Calculated properties

When sulfur diffusion along the CSL heterointerface of Rh(111) and O-terminated low-quartz SiO2(0001) (matched at 13:4 surface cells, rotated by 13.9°, SiO2 strained by -1.5% and -1.5%) is calculated with RPBE (remark: the same calculation in r2SCAN missed its lab check; an idealized interface), the diffusion barrier of the S_RhV_Rh pair along [-101] is 2.03 eV, the diffusion barrier of the S_RhV_Rh pair along [1-21] is 2.03 eV, the S interstitial(cy) migration barrier along [-101] is 0.97 eV and the S interstitial(cy) migration barrier along [1-21] is 0.97 eV.